First-principles data

When Zn_Si near the a-SiO2/a-InGaZnO4 interface (0.8 Å into the amorphous SiO2 from interface 2, at a site bonded to 4 O) is calculated with HSE06 (remark: one site in one model; a metastable level; includes a wider rearrangement of the stack; not converged with the cell's size; this method missed its lab check), the defect level (-1/-2) above E_V of a-InGaZnO4 is 1.64 eV, the E_C − E_t (-1/-2, a-InGaZnO4) is 0.98 eV, the defect level (-1/-2) above E_V of a-SiO2 is 2.75 eV and the E_C − E_t (-1/-2, a-SiO2) is 4.72 eV.
We ran HSE06 on V_O+SH near the interface of amorphous Al2O3 on amorphous InGaZnO4 (0.6 Å into the amorphous Al2O3 from interface 1) (remark: one site in one model; the passivant doesn't stay bonded at the defect; the defect moves or rebonds away from this site; includes a wider rearrangement of the stack; its depth differs with its charge; this method missed its lab check) and found that its defect level (+5/+3) above E_V of a-InGaZnO4 is 1.21 eV.
When C on O's site with added H near the interface of amorphous HfO2 on amorphous InGaZnO4 (3.1 Å into the amorphous InGaZnO4 from interface 1) is calculated with TASK (remark: one site in one model; one charge is only metastable; the glass itself may hold the carrier; the passivant doesn't stay bonded at the defect; includes a wider rearrangement of the stack; its depth differs with its charge; the same calculation in HSE06 missed its lab check), the defect level (+3/+2) above E_V of a-InGaZnO4 is 3.09 eV.